First-principles data

PtBi2Se (space group R-3m)
functional: r²SCAN
density of states within about 0.4 eV of the Fermi level: 0.469 states/eV per atom

ordered Mg0.75Zn0.25O (space group P4/nmm, No. 129), (100) facet, 4.5 Å thick film
functional: HISS
theoretical band gap: 2.46 eV

LaYO2, (11-20) slab, slab thickness of about 13 Å, surface indexed in the ordered cell
functional: HSE06
theoretical band gap: 0.00 eV

MgRh2Al (space group Fm-3m, No. 225)
functional: PBEsol
density of states within about 0.4 eV of the Fermi level: 0.309 states/eV per atom

Ta2Co (space group I4/mcm), W substituting for Ta, 1 in 16
functional: PET-OMAD-S (machine-learned potential)
substitution energy: 0.37 eV

CdHg3ZnTe5 (space group Imm2), (100) surface, 6.8 Å film
functional: r²SCAN
ionization potential: 5.14 eV

HfZr3SiC2 (space group Cmcm, No. 63)
functional: r2SCAN+SOC
density of states within about 0.4 eV of the Fermi level: 0.431 states/eV per atom

Ag2In6Sn (space group Cm), neutral C interstitial, 27-atom cell, from the pure elements
functional: mBEEF
remark: doubtful: it includes the strain energy of another functional's geometry
formation energy: 2.80 eV

La6AlSb2, (10-10) slab, slab thickness of about 7 Å, surface indexed in the ordered cell
functional: r²SCAN
density of states within about 0.2 eV of the Fermi level: 1.500 states/eV per atom

Y3PSb2 (space group I4/mmm), (110) surface, 11.9 Å film
functional: r²SCAN
work function: 4.05 eV

PdCu4Zn5 (space group P4/mmm, No. 123), (110) facet, 6.3 Å thick film
functional: HSE06
theoretical band gap: 0.00 eV

Rh7Ni (space group Fm-3m, No. 225), neutral v_{Rh} (next to 2 Ni and 10 Rh), supercell of 32 atoms
functional: PBEsol
density of states within about 0.4 eV of the Fermi level: 1.466 states/eV per atom
spin polarisation near the Fermi level: -0.65 %
largest spin moment on one atom: 0.666 μB